Simulation summary

According to r2SCAN+SOC, orthorhombic Ir4MgCd2Si (space group Amm2) (remark: doubtful: it includes the strain energy of another functional's geometry) has an E_form of -0.1 eV/atom. At the MACE-MPA-0 (machine-learned potential) level, orthorhombic MgZnO2 (space group Pna21) shows an E_form of -2.2 eV/atom. At the WC level, monoclinic Ni9Hf7Ti2 (space group Cm) (remark: doubtful: it includes the strain energy of another functional's geometry) shows an E_form of -0.4 eV/atom. At the DFT (PBEsol) level, orthorhombic Ba2LaRuS3O3 (space group Fmm2) shows an E_form of -1.8 eV/atom. At the r2SCAN meta-GGA level, monoclinic HfSbSe4 (space group C2/m) (remark: doubtful: it includes the strain energy of another functional's geometry) shows an E_form of -0.8 eV/atom. According to DFT-LDA, Y4TeSe2 (space group R-3m) (remark: doubtful: it includes the strain energy of another functional's geometry) has an E_form of -1.5 eV/atom. According to WC, BaSrOsRhO6 (space group R3) (remark: doubtful: it includes the strain energy of another functional's geometry) has an E_form of -1.8 eV/atom. At the r2SCAN+SOC level, tetragonal TaW4Mo4 (space group I4/mmm) (remark: doubtful: it includes the strain energy of another functional's geometry) shows an E_form of -0.1 eV/atom. According to r2SCAN+rVV10, Sc3Pd2 (space group P4/mbm) (remark: doubtful: it includes the strain energy of another functional's geometry) has an E_form of -0.7 eV/atom. At the r2SCAN meta-GGA level, orthorhombic BaSr3O8 (space group Pmm2) shows an E_form of -2.1 eV/atom. According to r2SCAN+rVV10, orthorhombic Sc2LiAlGa (space group Pmc21) has an E_form of -0.4 eV/atom. At the r2SCAN meta-GGA level, Sc12Ga2AlZn (space group Imm2) shows an E_form of -0.3 eV/atom.